Computed values

At the harmonic transition-state theory on r2SCAN+rVV10//rev-vdW-DF2 level, the reaction CH3C(C)CH* → CH3CC* + CH* on Al/Ru-terminated RuAl(110) (remark: the same calculation in rev-vdW-DF2 missed its lab check on barriers; the slab's lower magnetic state isn't used) shows a log10 of the forward rate constant in s⁻¹ (200 °C) of 5.7, a log10 of the forward rate constant in s⁻¹ (300 °C) of 7.0, a log10 of the forward rate constant in s⁻¹ (400 °C) of 8.0 and a log10 of the backward rate constant in s⁻¹ (300 °C, per site at unit coverages) of 2.2.

According to harmonic transition-state theory on r2SCAN+rVV10//rev-vdW-DF2, N2O* → N2* + O* on Ir(111) precovered with 2.9 PF3/nm² (cell cross-section 1.03 nm^2) (remark: the same calculation in rev-vdW-DF2 missed its lab check on clean surfaces' barriers) has a log10 of the forward rate constant in s⁻¹ (200 °C) of 12.2, a log10 of the forward rate constant in s⁻¹ (300 °C) of 12.3, a log10 of the forward rate constant in s⁻¹ (400 °C) of 12.4, a log10 of the backward rate constant in s⁻¹ (300 °C, per site at unit coverages) of -8.3 and a log10 of the reaction probability per collision from the gas (300 °C, if the layer doesn't block it) of 0.0.

According to harmonic transition-state theory on RPBE//rev-vdW-DF2, AlF_ads + H_ads → Al_ads + HF_ads on the (100) surface of rhodium (remark: no saddle was found on the path) has a log10 of the forward rate constant in s⁻¹ (200 °C, per site at unit coverages) of -8.4, a log10 of the forward rate constant in s⁻¹ (300 °C, per site at unit coverages) of -4.3 and a log10 of the forward rate constant in s⁻¹ (400 °C, per site at unit coverages) of -1.4.

According to harmonic transition-state theory on RPBE//rev-vdW-DF2, the reaction Ru(cymene)(chd)* → Ru(cyclo[CH2CHCHCHCHCH])(cymene)* + H* on Ru(10-15) (chd: 1,3-cyclohexadiene, cymene: p-cymene) (remark: an adsorbate's ring lies on the surface, and has nearly left its metal) has a log10 of the forward rate constant in s⁻¹ (200 °C) of 11.8, a log10 of the forward rate constant in s⁻¹ (300 °C) of 11.9, a log10 of the forward rate constant in s⁻¹ (400 °C) of 12.1 and a log10 of the backward rate constant in s⁻¹ (300 °C, per site at unit coverages) of 6.2.

At the harmonic transition-state theory on optB88-vdW//rev-vdW-DF2 level, the reaction CH2CH* → CH2* + CH* on Mo/Si-terminated tetragonal MoSi2(110) (remark: the same calculation in rev-vdW-DF2 missed its lab check on barriers) shows a log10 of the forward rate constant in s⁻¹ (200 °C) of 3.7, a log10 of the forward rate constant in s⁻¹ (300 °C) of 5.3, a log10 of the forward rate constant in s⁻¹ (400 °C) of 6.4 and a log10 of the backward rate constant in s⁻¹ (300 °C, per site at unit coverages) of -1.0.

At the harmonic transition-state theory on RPBE//rev-vdW-DF2 level, the elementary step HCO* → CH* + O* on the Al/Cu-terminated θ-CuAl2(101) surface (remark: the surface itself rearranges) shows a log10 of the forward rate constant in s⁻¹ (200 °C) of 10.7, a log10 of the forward rate constant in s⁻¹ (300 °C) of 11.2 and a log10 of the forward rate constant in s⁻¹ (400 °C) of 11.5.

According to harmonic transition-state theory on rev-vdW-DF2, the NiCl* + H* → Ni* + HCl* step on the Al-terminated (100) facet of NiAl (remark: this method missed its lab check on barriers; freeing the products takes more than this barrier; the path's real top is probably higher; only an estimate, as no saddle converged; a reactant or product has no intact minimum) has a log10 of the forward rate constant in s⁻¹ (200 °C, per site at unit coverages) of -10.5, a log10 of the forward rate constant in s⁻¹ (300 °C, per site at unit coverages) of -6.2 and a log10 of the forward rate constant in s⁻¹ (400 °C, per site at unit coverages) of -3.2.

According to harmonic transition-state theory on r2SCAN+rVV10//rev-vdW-DF2, AlHI2_ads → AlI2_ads + H_ads on aluminum-terminated Ni2Al3(10-11) (remark: the same calculation in rev-vdW-DF2 missed its lab check on barriers) has a log10 of the forward rate constant in s⁻¹ (200 °C) of 6.4, a log10 of the forward rate constant in s⁻¹ (300 °C) of 7.5, a log10 of the forward rate constant in s⁻¹ (400 °C) of 8.3, a log10 of the backward rate constant in s⁻¹ (300 °C, per site at unit coverages) of 9.6 and a log10 of the reaction probability per collision from the gas (300 °C) of 0.0.

According to harmonic transition-state theory on r2SCAN+rVV10//rev-vdW-DF2, the step N2H4* + F* → NH2NH* + HF* on Mo(321) with a preadsorbed F coverage of 10.8 nm⁻² (cell cross-section 1.11 nm^2) (remark: the same calculation in rev-vdW-DF2 missed its lab check on clean surfaces' barriers; the layer rearranges into a higher form than its reference, and a lower one may exist) has a log10 of the forward rate constant in s⁻¹ (200 °C, per site at unit coverages) of 3.1, a log10 of the forward rate constant in s⁻¹ (300 °C, per site at unit coverages) of 4.7 and a log10 of the forward rate constant in s⁻¹ (400 °C, per site at unit coverages) of 5.9.

According to harmonic transition-state theory on r2SCAN+rVV10//rev-vdW-DF2, the reaction Co(iPr-dad)2* → Co(iPr-dad)* + iPr-dad* on Si-terminated CoSi2(111) precovered with 16.1 Si per nm² (1.49 nm² cell, iPr-dad: 1,4-diisopropyl-1,4-diazabutadiene) (remark: the same calculation in rev-vdW-DF2 missed its lab check on clean surfaces' barriers; the surface itself rearranges; only an estimate, as no saddle converged; may be too fast, as any rise to the separated fragments isn't counted) has a log10 of the forward rate constant in s⁻¹ (200 °C) of -5.1, a log10 of the forward rate constant in s⁻¹ (300 °C) of -2.0, a log10 of the forward rate constant in s⁻¹ (400 °C) of 0.1 and a log10 of the reaction probability per collision from the gas (300 °C) of -8.6.

At the harmonic transition-state theory on rev-vdW-DF2 level, the reaction Ti(CH3)Cl3* → TiCl3* + CH3* on Al-terminated Al3Ti(110) precovered with 3.6 CH3CH(CH2)CH3 per nm² (cell cross-section 1.4 nm^2) (remark: this method missed its lab check on clean surfaces' barriers; the barrier may be too high, as the path starts above the reactants' lowest state; the layer rearranges into a higher form than its reference, and a lower one may exist; a lower path may have been missed; DFT didn't follow the whole path; may be too fast, as any rise to the separated fragments isn't counted) shows a log10 of the forward rate constant in s⁻¹ (200 °C) of -0.9, a log10 of the forward rate constant in s⁻¹ (300 °C) of 1.2, a log10 of the forward rate constant in s⁻¹ (400 °C) of 2.6 and a log10 of the reaction probability per collision from the gas (300 °C, if the layer doesn't block it) of -10.7.

At the harmonic transition-state theory on rev-vdW-DF2 level, the surface reaction Si2H6(ads) + F(ads) → SiH3SiH2(ads) + HF(ads) on Si/Ti-terminated Ti5Si3(0001) (remark: this method missed its lab check on barriers; the program warned about an electronic state; a much lower path may exist) shows a log10 of the forward rate constant in s⁻¹ (200 °C, per site at unit coverages) of -17.0, a log10 of the forward rate constant in s⁻¹ (300 °C, per site at unit coverages) of -11.6, a log10 of the forward rate constant in s⁻¹ (400 °C, per site at unit coverages) of -7.8 and a log10 of the backward rate constant in s⁻¹ (300 °C, per site at unit coverages) of 5.9.

According to harmonic transition-state theory on optB88-vdW//rev-vdW-DF2, the reaction Ni(CH2CHCH2)(Cp)* → Ni(CH2CCH2)(Cp)* + H* on Si-terminated NiSi2(111) precovered with 7.8 Cl per nm² (cell cross-section 1.15 nm^2) (remark: the same calculation in rev-vdW-DF2 missed its lab check on clean surfaces' barriers; the surface itself rearranges; the layer rearranges into a higher form than its reference, and a lower one may exist; may be too fast, as any rise to the separated fragments isn't counted) has a log10 of the forward rate constant in s⁻¹ (200 °C) of -19.2, a log10 of the forward rate constant in s⁻¹ (300 °C) of -13.8, a log10 of the forward rate constant in s⁻¹ (400 °C) of -9.9 and a log10 of the reaction probability per collision from the gas (300 °C, if the layer doesn't block it) of -23.8.

According to harmonic transition-state theory on RPBE//rev-vdW-DF2, the Al(C2H5)2F* → Al(C2H5)2* + F* step on Al-terminated D0₂₃-ZrAl3(110) (remark: a reactant or product has no intact minimum) has a log10 of the forward rate constant in s⁻¹ (200 °C) of 8.4, a log10 of the forward rate constant in s⁻¹ (300 °C) of 9.2, a log10 of the forward rate constant in s⁻¹ (400 °C) of 9.7 and a log10 of the reaction probability per collision from the gas (300 °C) of -3.5.

At the harmonic transition-state theory on rev-vdW-DF2 level, the fragmentation of adsorbed SiICH3 into CH3 and SiI adspecies on Si-terminated Mo5Si3(110) (remark: this method missed its lab check on barriers) shows a log10 of the forward rate constant in s⁻¹ (200 °C) of -3.7, a log10 of the forward rate constant in s⁻¹ (300 °C) of -0.9, a log10 of the forward rate constant in s⁻¹ (400 °C) of 1.1 and a log10 of the backward rate constant in s⁻¹ (300 °C, per site at unit coverages) of 1.9.